Relaxed structures from a DFT study of interstitial H at the (-111) twin boundary in monoclinic HfO2

They can include metastable forms and reference structures, such as a clean host or a free molecule. Learned potentials proposed many of the starting structures, and made any amorphous part.

A periodic cell (HHf120O240, charge +1), relaxed in r2SCAN:
361
Lattice="10.2331 -6.5272 0 9.9524 6.5272 0 3.0351 1.2752 31.4417" pbc="T T T"
O 6.112 -0.466 0.113
O 12.84 -0.465 0.113
O 9.336 6.061 0.114
O 7.753 -3.905 0.339
O 4.247 2.622 0.341
O 10.979 2.622 0.34
O 4.004 -1.75 0.543
O 10.732 -1.749 0.541
O 17.461 -1.75 0.541
Hf 4.177 0.41 0.601
Hf 10.906 0.412 0.601
Hf 17.635 0.412 0.602
Hf 6.011 -2.557 0.812
Hf 12.739 -2.556 0.814
Hf 9.236 3.971 0.814
Hf 9.527 -3.242 1.216
Hf 6.024 3.284 1.216
Hf 12.752 3.284 1.217
O 11.449 -4.114 1.308
Hf 0.999 0.37 1.325
Hf 7.727 0.37 1.325
Hf 14.455 0.37 1.327
O 7.945 2.413 1.308
O 14.673 2.412 1.307
O 7.941 -1.79 1.656
O 14.67 -1.79 1.657
O 11.165 4.737 1.657
O 9.248 -5.263 1.907
O 5.744 1.263 1.907
O 12.473 1.263 1.908
O 2.962 0.451 2.223
O 9.691 0.451 2.223
O 16.419 0.451 2.224
O 5.738 -2.106 2.868
O 12.467 -2.106 2.869
O 8.962 4.422 2.868
O 9.688 -2.937 3.254
O 6.184 3.59 3.253
O 12.912 3.59 3.254
O 0.766 0.161 3.494
O 7.494 0.161 3.494
O 14.223 0.161 3.494
Hf 7.676 -2.025 3.782
Hf 14.405 -2.025 3.783
Hf 10.9 4.502 3.783
O 7.518 -4.065 3.902
O 4.013 2.462 3.902
O 10.742 2.462 3.903
Hf 9.467 -4.983 4.055
Hf 5.962 1.544 4.055
Hf 12.69 1.544 4.056
Hf 2.72 0.903 4.224
Hf 9.449 0.903 4.223
Hf 16.178 0.903 4.224
O 4.666 0.016 4.398
O 11.395 0.016 4.398
O 18.123 0.016 4.398
Hf 4.481 -2.017 4.479
Hf 11.209 -2.017 4.48
Hf 7.704 4.51 4.48
O 11.44 -4.209 4.79
O 7.936 2.318 4.79
O 14.664 2.318 4.791
O 9.217 -1.123 4.991
O 15.946 -1.123 4.991
O 12.441 5.404 4.991
O 6.405 -1.914 5.374
O 13.133 -1.914 5.375
O 9.628 4.613 5.375
O 9.262 -4.527 6.045
O 5.758 2.001 6.045
O 12.486 2 6.046
O 2.954 1.181 6.414
O 9.683 1.181 6.414
O 16.411 1.181 6.414
O 10.963 -2.242 6.63
O 7.458 4.285 6.63
O 14.187 4.285 6.629
Hf 11.203 -4.434 6.936
Hf 7.699 2.093 6.936
Hf 14.427 2.093 6.936
O 7.508 0.057 7.054
O 14.237 0.057 7.056
O 10.731 6.584 7.055
Hf 2.726 -0.835 7.183
Hf 9.455 -0.835 7.183
Hf 16.183 -0.835 7.184
Hf 6.21 -1.495 7.376
Hf 12.938 -1.495 7.376
Hf 9.434 5.032 7.376
O 8.157 -2.387 7.511
O 14.886 -2.387 7.512
O 11.381 4.14 7.51
Hf 4.463 2.104 7.624
Hf 11.191 2.104 7.625
Hf 17.92 2.104 7.624
O 4.702 -0.088 7.934
O 11.43 -0.088 7.935
O 18.158 -0.089 7.935
O 12.71 -3.509 8.151
O 9.206 3.017 8.152
O 15.934 3.017 8.151
O 9.908 -4.332 8.519
O 6.404 2.195 8.519
O 13.132 2.196 8.52
O 2.532 -0.417 9.189
O 9.26 -0.414 9.189
O 15.989 -0.416 9.192
O 6.447 -1.206 9.574
O 13.175 -1.205 9.576
O 9.671 5.321 9.574
O 4.224 1.878 9.773
O 10.953 1.878 9.774
O 17.681 1.878 9.774
Hf 4.457 -0.313 10.08
Hf 11.185 -0.312 10.082
Hf 17.913 -0.314 10.081
O 10.998 -2.346 10.166
O 7.494 4.181 10.164
O 14.222 4.181 10.168
Hf 12.944 -3.233 10.335
Hf 9.44 3.294 10.336
Hf 16.169 3.294 10.334
Hf 9.703 -3.874 10.505
Hf 6.198 2.654 10.504
Hf 12.927 2.652 10.505
O 11.651 -4.792 10.665
O 8.148 1.737 10.668
O 14.877 1.735 10.666
Hf 7.989 -0.304 10.777
Hf 14.717 -0.305 10.78
Hf 11.213 6.222 10.777
O 8.171 -2.491 11.069
O 14.898 -2.491 11.069
O 11.395 4.035 11.069
O 5.976 0.61 11.309
O 12.704 0.609 11.313
O 19.432 0.607 11.312
O 3.199 -0.225 11.695
O 9.926 -0.228 11.696
O 16.66 -0.232 11.702
O 12.701 -2.778 12.339
O 15.928 3.749 12.338
O 9.196 3.759 12.339
O 9.918 -3.594 12.658
O 6.414 2.939 12.658
O 13.144 2.934 12.661
O 7.722 -0.536 12.908
O 14.45 -0.538 12.908
O 10.947 5.989 12.906
Hf 7.939 -2.699 13.234
Hf 14.664 -2.698 13.234
O 10.94 1.785 13.25
Hf 11.161 3.828 13.235
Hf 6.137 0.917 13.343
Hf 19.594 0.911 13.344
O 4.215 1.787 13.253
O 17.672 1.783 13.26
Hf 12.864 0.918 13.35
Hf 2.925 0.229 13.742
Hf 9.65 0.229 13.745
Hf 16.38 0.228 13.747
Hf 11.485 -2.736 13.957
O 4.934 -0.577 14.023
O 11.659 -0.577 14.025
Hf 7.982 3.789 13.958
Hf 14.712 3.793 13.954
O 18.396 -0.574 14.061
O 11.412 -4.951 14.223
O 7.908 1.583 14.224
O 14.654 1.575 14.219
O 9.551 -1.861 14.448
O 12.775 4.67 14.446
O 16.28 -1.859 14.454
O 6.668 -2.491 14.808
O 13.396 -2.487 14.808
O 9.895 4.03 14.81
O 16.537 1.041 15.628
O 3.072 1.072 15.61
O 9.794 1.07 15.614
O 5.829 2.082 15.845
O 12.558 2.062 15.816
O 19.284 2.086 15.856
O 14.649 3.432 16.145
O 7.918 3.458 16.15
O 11.43 -3.093 16.15
O 8.004 -0.795 16.284
O 14.729 -0.799 16.287
O 11.227 5.727 16.289
Hf 11.362 -5.248 16.424
Hf 7.849 1.276 16.436
Hf 14.57 1.275 16.418
Hf 9.476 -2.288 16.598
Hf 16.19 -2.293 16.598
Hf 12.702 4.243 16.59
Hf 6.174 -1.703 16.8
Hf 12.899 -1.701 16.805
Hf 9.404 4.809 16.811
O 4.182 -0.838 17.014
O 10.909 -0.837 17.021
Hf 4.391 1.23 17.091
Hf 11.119 1.23 17.083
Hf 17.841 1.251 17.103
O 17.596 -0.843 17.171
O 14.346 -3.11 17.401
O 10.848 3.408 17.38
O 17.57 3.417 17.399
O 6.302 0.334 17.636
O 13.032 0.343 17.633
O 19.752 0.331 17.624
O 12.585 -5.151 18.032
O 9.073 1.388 18.042
O 15.787 1.427 18.028
O 9.822 -2.87 18.578
O 6.322 3.61 18.573
O 13.033 3.67 18.576
O 15.827 4.513 18.949
O 12.611 -2.011 18.951
O 9.145 4.475 18.961
H 17.372 -1 19.123
O 11.304 1.427 19.249
O 4.58 1.426 19.258
O 18.031 1.452 19.282
Hf 7.864 -2.909 19.532
Hf 14.596 -2.902 19.528
Hf 11.083 3.605 19.519
O 8.067 -0.873 19.568
O 14.783 -0.845 19.58
O 11.3 5.676 19.582
Hf 19.622 0.043 19.734
Hf 6.08 -0.014 19.761
Hf 12.806 0.008 19.764
Hf 15.974 0.793 19.949
Hf 2.628 0.713 19.962
Hf 9.347 0.665 19.96
O 17.488 -0.824 20.098
Hf 11.096 -2.914 20.181
O 7.376 1.503 20.19
O 14.065 1.587 20.175
O 20.845 1.57 20.178
Hf 7.613 3.473 20.186
Hf 14.293 3.636 20.189
O 10.86 -0.749 20.501
O 14.073 5.786 20.504
O 13.08 -3.802 20.733
O 9.572 2.679 20.741
O 16.269 2.752 20.745
O 9.157 -2.975 21.098
O 15.902 -3.009 21.082
O 12.36 3.563 21.101
O 19.659 -0.48 21.72
O 6.306 -0.483 21.756
O 13.042 -0.456 21.756
O 9.115 0.383 22.133
O 15.885 0.362 22.099
O 12.317 6.919 22.127
O 11.333 -2.707 22.349
O 7.82 3.859 22.301
O 14.54 3.822 22.36
Hf 11.099 -0.522 22.663
Hf 17.841 -0.514 22.746
O 4.553 1.521 22.727
O 11.284 1.526 22.743
O 18.014 1.528 22.727
Hf 14.32 6.006 22.665
Hf 12.835 -4.114 22.918
Hf 9.338 2.409 22.92
Hf 16.065 2.417 22.923
Hf 9.365 -3.456 23.087
Hf 5.85 3.063 23.082
Hf 12.586 3.067 23.09
O 14.137 -2.569 23.251
Hf 7.601 -0.529 23.345
Hf 14.332 -0.528 23.344
O 10.607 3.976 23.251
O 17.353 3.957 23.272
Hf 10.822 6.005 23.336
O 14.104 1.65 23.632
O 7.372 1.677 23.63
O 20.813 1.651 23.636
O 16.314 -1.452 23.876
O 9.585 -1.447 23.863
O 12.792 5.09 23.856
O 5.654 -0.571 24.239
O 12.391 -0.588 24.236
O 19.087 -0.545 24.261
O 13.041 -4.601 24.898
O 9.542 1.929 24.901
O 16.275 1.91 24.899
O 5.623 2.753 25.259
O 12.35 2.755 25.252
O 19.081 2.752 25.26
O 7.839 -0.307 25.49
O 14.569 -0.315 25.493
O 11.048 6.204 25.468
O 11.322 -2.619 25.821
Hf 7.605 1.872 25.819
Hf 14.337 1.867 25.819
Hf 21.06 1.872 25.818
O 7.823 3.915 25.818
O 14.546 3.909 25.809
Hf 9.363 -1.753 26.038
Hf 16.09 -1.756 26.049
Hf 12.588 4.772 26.037
Hf 12.603 -1.073 26.232
Hf 15.826 5.456 26.23
Hf 19.332 -1.078 26.264
O 10.632 -0.193 26.407
O 17.357 -0.196 26.425
O 13.851 6.332 26.406
Hf 4.108 1.852 26.473
Hf 10.838 1.852 26.475
Hf 17.569 1.852 26.477
O 14.117 -2.488 26.743
O 10.618 4.042 26.747
O 17.342 4.042 26.738
O 6.08 0.959 27.042
O 12.811 0.961 27.041
O 19.542 0.957 27.047
O 12.38 -4.725 27.418
O 8.878 1.813 27.42
O 15.606 1.815 27.42
O 9.614 -2.426 27.965
O 16.345 -2.434 27.97
O 12.842 4.098 27.965
O 12.391 -1.389 28.361
O 8.887 5.135 28.365
O 15.615 5.138 28.358
O 4.348 2.059 28.6
O 11.079 2.059 28.602
O 17.809 2.06 28.603
Hf 14.305 -2.282 28.91
Hf 10.807 4.243 28.915
Hf 17.531 4.248 28.906
O 7.783 -0.212 28.986
O 14.513 -0.213 28.984
O 11.006 6.312 28.988
Hf 5.792 0.651 29.193
Hf 12.522 0.651 29.195
Hf 19.249 0.653 29.202
Hf 9.22 1.237 29.404
Hf 15.948 1.238 29.403
Hf 22.676 1.237 29.402
Hf 10.843 -2.326 29.568
Hf 17.57 -2.329 29.575
Hf 14.072 4.2 29.568
O 10.691 -0.253 29.717
O 17.421 -0.254 29.72
O 13.916 6.274 29.716
O 13.995 2.043 29.849
O 7.267 2.043 29.85
O 20.723 2.044 29.85
O 12.868 -3.132 30.157
O 9.365 3.397 30.162
O 16.093 3.397 30.155
O 8.896 -2.122 30.389
O 15.624 -2.123 30.391
O 12.125 4.403 30.391
O 5.303 1.433 31.196
O 12.032 1.433 31.196
O 18.76 1.434 31.197

A periodic cell (HHf120O240, charge +1), relaxed in r2SCAN:
361
Lattice="10.2331 -6.5272 0 9.9524 6.5272 0 3.0351 1.2752 31.4417" pbc="T T T"
O 1.633 0.696 0.055
O 8.362 0.697 0.055
O 15.091 0.696 0.055
O 9.998 -2.746 0.284
O 6.493 3.781 0.284
O 13.222 3.781 0.284
Hf 9.933 -4.955 0.539
O 6.255 -0.588 0.487
O 12.984 -0.588 0.487
Hf 6.428 1.573 0.539
Hf 13.157 1.573 0.539
O 9.479 5.939 0.487
Hf 8.261 -1.397 0.751
Hf 14.99 -1.397 0.751
Hf 11.485 5.13 0.751
Hf 5.051 -2.087 1.147
Hf 11.779 -2.087 1.147
Hf 8.275 4.441 1.146
O 6.972 -2.956 1.25
O 13.701 -2.956 1.249
O 10.196 3.571 1.249
Hf 3.25 1.529 1.264
Hf 9.978 1.529 1.264
Hf 16.707 1.529 1.264
O 3.465 -0.632 1.596
O 10.194 -0.631 1.596
O 16.922 -0.631 1.596
O 11.499 -4.105 1.849
O 7.995 2.423 1.848
O 14.723 2.422 1.849
O 8.718 -4.917 2.164
O 5.214 1.61 2.164
O 11.942 1.61 2.164
O 7.993 -0.95 2.811
O 14.721 -0.95 2.811
O 11.216 5.577 2.811
O 5.213 -1.78 3.191
O 11.941 -1.78 3.191
O 8.436 4.747 3.191
O 3.018 1.318 3.435
O 9.746 1.318 3.435
O 16.475 1.317 3.435
Hf 3.202 -0.869 3.718
Hf 9.931 -0.868 3.718
Hf 16.659 -0.868 3.718
O 9.771 -2.908 3.846
O 6.266 3.619 3.847
O 12.995 3.62 3.847
Hf 11.719 -3.826 3.99
Hf 8.215 2.701 3.99
Hf 14.944 2.701 3.991
Hf 8.479 -4.468 4.16
Hf 4.974 2.059 4.16
Hf 11.703 2.059 4.16
O 10.423 -5.355 4.337
O 6.919 1.172 4.338
O 13.648 1.172 4.337
Hf 6.735 -0.861 4.416
Hf 13.463 -0.861 4.416
Hf 9.958 5.666 4.416
O 6.965 -3.053 4.731
O 13.693 -3.053 4.731
O 10.189 3.475 4.73
O 4.742 0.033 4.932
O 11.47 0.034 4.932
O 18.199 0.033 4.934
O 8.659 -0.758 5.315
O 15.387 -0.757 5.315
O 11.882 5.77 5.315
O 11.516 -3.375 5.987
O 8.013 3.153 5.986
O 14.742 3.152 5.987
O 8.713 -4.192 6.356
O 5.207 2.336 6.356
O 11.936 2.336 6.356
O 6.488 -1.089 6.57
O 13.216 -1.088 6.569
O 9.712 5.438 6.57
Hf 6.73 -3.28 6.873
Hf 13.456 -3.28 6.872
Hf 9.954 3.247 6.872
O 3.033 1.212 6.999
O 9.762 1.212 6.997
O 16.492 1.212 7
Hf 4.981 0.318 7.118
Hf 11.71 0.319 7.119
Hf 18.438 0.319 7.12
Hf 1.737 -0.343 7.312
Hf 8.466 -0.342 7.312
Hf 15.193 -0.341 7.311
O 3.683 -1.234 7.45
O 10.412 -1.234 7.452
O 17.139 -1.233 7.453
Hf 10.222 -3.27 7.563
Hf 6.718 3.257 7.56
Hf 13.446 3.257 7.562
O 10.461 -5.463 7.876
O 6.956 1.064 7.874
O 13.684 1.065 7.875
O 8.237 -2.356 8.094
O 14.963 -2.354 8.092
O 11.46 4.171 8.095
O 12.162 -3.178 8.46
O 8.658 3.348 8.458
O 15.388 3.349 8.461
O 4.788 0.731 9.13
O 11.516 0.738 9.13
O 18.246 0.735 9.134
O 1.975 -0.055 9.518
O 8.703 -0.054 9.516
O 15.429 -0.051 9.516
O 9.985 -3.498 9.717
O 6.477 3.028 9.711
O 13.208 3.03 9.714
Hf 6.711 0.837 10.017
Hf 13.44 0.841 10.02
Hf 20.17 0.836 10.018
O 6.527 -1.195 10.113
O 13.251 -1.193 10.106
O 9.749 5.332 10.105
Hf 8.474 -2.08 10.274
Hf 15.197 -2.082 10.265
Hf 11.696 4.445 10.273
Hf 11.958 -2.721 10.442
Hf 8.454 3.805 10.438
Hf 15.186 3.801 10.442
O 13.904 -3.641 10.605
O 10.402 2.89 10.61
O 17.136 2.885 10.608
Hf 3.52 0.845 10.715
Hf 10.248 0.847 10.716
Hf 16.973 0.846 10.714
O 10.427 -1.338 11.013
O 17.149 -1.34 11.002
O 13.654 5.183 11.013
O 8.232 1.761 11.245
O 11.734 -4.771 11.252
O 14.961 1.761 11.252
O 5.454 0.924 11.637
O 12.184 0.927 11.639
O 18.922 0.914 11.65
O 8.235 -1.629 12.284
O 14.95 -1.628 12.276
O 11.453 4.912 12.282
O 12.17 -2.444 12.603
O 8.665 4.091 12.597
O 15.409 4.079 12.604
O 3.249 0.609 12.849
O 9.978 0.62 12.85
O 16.704 0.615 12.844
O 9.973 -3.597 13.211
Hf 16.907 -1.554 13.157
Hf 10.197 -1.546 13.178
O 6.467 2.931 13.188
O 13.204 2.935 13.192
Hf 13.429 4.974 13.168
Hf 11.893 -4.472 13.275
Hf 8.39 2.063 13.272
Hf 15.129 2.063 13.286
Hf 5.177 1.374 13.689
Hf 11.908 1.385 13.689
Hf 18.629 1.382 13.689
Hf 7.022 -1.587 13.901
Hf 13.74 -1.584 13.9
Hf 10.233 4.94 13.894
O 7.192 0.575 13.973
O 13.922 0.576 13.973
O 20.66 0.577 14.05
O 13.646 -3.803 14.172
O 10.148 2.743 14.176
O 16.916 2.72 14.177
O 5.084 -0.711 14.381
O 11.808 -0.693 14.384
O 18.523 -0.707 14.384
O 15.657 -1.351 14.745
O 12.155 5.161 14.75
O 8.93 -1.341 14.755
O 5.312 2.231 15.546
O 12.048 2.239 15.553
O 18.806 2.15 15.589
O 11.574 -3.215 15.804
O 14.812 3.242 15.788
O 8.046 3.252 15.787
O 6.964 -1.946 16.095
O 13.682 -1.931 16.095
O 10.142 4.648 16.091
O 16.952 0.339 16.226
O 3.547 0.354 16.213
O 10.25 0.375 16.225
Hf 13.598 -4.09 16.366
Hf 10.106 2.442 16.381
Hf 16.829 2.42 16.39
Hf 18.324 -1.234 16.466
Hf 5.017 -1.148 16.539
Hf 11.725 -1.112 16.542
Hf 11.712 5.95 16.706
Hf 8.418 -0.528 16.75
Hf 15.122 -0.535 16.764
O 6.433 0.311 16.946
Hf 10.141 -4.025 17.045
O 13.161 0.333 16.951
Hf 6.61 2.364 17.048
Hf 13.368 2.392 17.038
O 19.734 0.322 17.153
O 16.554 -1.982 17.339
O 9.86 -1.934 17.347
O 13.092 4.582 17.33
O 11.993 -5.062 17.499
O 8.543 1.511 17.568
O 15.279 1.507 17.582
O 4.589 2.506 17.965
O 11.332 2.548 17.97
O 18.044 2.582 17.983
H 19.761 -0.045 18.053
O 12.06 -1.686 18.518
O 15.283 4.829 18.517
O 8.549 4.856 18.495
O 8.128 -0.834 18.892
O 14.858 -0.839 18.893
O 11.324 5.685 18.863
O 10.333 -3.918 19.192
O 6.815 2.599 19.197
O 13.55 2.606 19.195
Hf 10.107 -1.723 19.491
Hf 16.831 -1.732 19.477
O 3.565 0.311 19.509
O 10.31 0.317 19.522
O 17.037 0.318 19.527
Hf 13.329 4.789 19.48
Hf 11.852 -5.339 19.718
Hf 8.334 1.185 19.719
Hf 15.068 1.192 19.727
Hf 4.848 1.869 19.917
Hf 11.582 1.87 19.915
Hf 18.296 1.887 19.921
O 13.116 -3.789 20.09
Hf 6.608 -1.749 20.129
Hf 13.336 -1.748 20.131
O 9.614 2.732 20.102
O 16.339 2.741 20.126
Hf 9.83 4.75 20.142
O 6.364 0.427 20.441
O 13.099 0.431 20.441
O 19.819 0.428 20.411
O 8.587 -2.627 20.679
O 15.311 -2.637 20.67
O 11.807 3.896 20.671
O 11.401 -1.806 21.041
O 18.127 -1.822 21.031
O 14.616 4.725 21.035
O 8.555 0.7 21.696
O 15.285 0.696 21.702
O 11.774 7.228 21.687
O 4.618 1.564 22.07
O 11.352 1.567 22.071
O 18.084 1.566 22.072
O 6.841 -1.541 22.288
O 13.573 -1.542 22.289
O 10.066 4.985 22.281
Hf 6.61 0.646 22.601
Hf 13.34 0.647 22.602
Hf 20.065 0.648 22.592
O 10.308 -3.837 22.667
O 6.801 2.689 22.669
O 13.532 2.691 22.666
Hf 8.354 -2.944 22.87
Hf 15.081 -2.946 22.867
Hf 11.58 3.58 22.87
Hf 11.607 -2.296 23.037
Hf 8.099 4.229 23.035
Hf 14.831 4.231 23.032
O 9.649 -1.401 23.208
O 16.378 -1.403 23.205
O 12.872 5.126 23.203
Hf 3.115 0.639 23.293
Hf 9.846 0.64 23.294
Hf 16.575 0.64 23.295
O 13.114 -3.702 23.591
O 9.611 2.828 23.591
O 16.34 2.826 23.592
O 5.098 -0.274 23.802
O 11.829 -0.274 23.803
O 18.558 -0.276 23.799
O 7.899 0.585 24.178
O 14.628 0.586 24.181
O 21.352 0.582 24.171
O 15.291 -3.434 24.845
O 11.788 3.092 24.846
O 18.516 3.093 24.847
O 11.372 -2.604 25.203
O 7.867 3.922 25.201
O 14.595 3.923 25.2
O 3.352 0.854 25.434
O 10.084 0.856 25.437
O 16.814 0.855 25.438
Hf 13.354 -3.488 25.764
O 6.839 -1.45 25.762
O 13.568 -1.45 25.763
Hf 9.849 3.038 25.764
Hf 16.578 3.039 25.764
O 10.063 5.076 25.761
Hf 11.609 -0.584 25.982
Hf 18.338 -0.585 25.981
Hf 14.832 5.942 25.981
Hf 8.117 0.095 26.172
Hf 14.847 0.095 26.173
Hf 11.34 6.622 26.17
Hf 9.859 -3.505 26.418
O 6.147 0.974 26.355
O 12.876 0.975 26.357
O 19.605 0.974 26.354
Hf 6.354 3.022 26.418
Hf 13.084 3.023 26.418
O 9.635 -1.318 26.686
O 16.364 -1.319 26.685
O 12.859 5.209 26.684
O 11.832 -4.4 26.986
O 8.326 2.127 26.987
O 15.056 2.128 26.987
O 14.628 -3.548 27.366
O 11.124 2.98 27.366
O 17.852 2.98 27.366
O 11.861 -1.262 27.909
O 18.59 -1.262 27.907
O 15.085 5.265 27.907
O 7.909 -0.225 28.303
O 14.638 -0.224 28.304
O 11.133 6.302 28.301
O 10.101 -3.299 28.548
O 6.596 3.228 28.548
O 13.324 3.228 28.548
Hf 9.823 -1.115 28.85
Hf 16.552 -1.115 28.85
Hf 13.047 5.413 28.849
O 3.302 0.952 28.929
O 10.031 0.953 28.929
O 16.76 0.952 28.929
Hf 8.039 1.816 29.133
Hf 14.768 1.816 29.133
Hf 21.497 1.816 29.132
Hf 4.739 2.402 29.344
Hf 11.467 2.402 29.343
Hf 18.196 2.402 29.343
Hf 13.09 -1.161 29.509
Hf 9.586 5.366 29.508
Hf 16.314 5.366 29.508
O 6.21 0.912 29.658
O 12.939 0.912 29.658
O 19.668 0.912 29.658
O 13.02 -3.318 29.791
O 9.516 3.209 29.791
O 16.244 3.209 29.791
O 8.388 -1.956 30.113
O 15.117 -1.956 30.113
O 11.612 4.572 30.113
O 11.145 -0.957 30.331
O 17.874 -0.958 30.331
O 14.369 5.569 30.331
O 7.554 2.593 31.138
O 14.282 2.593 31.138
O 21.011 2.593 31.138
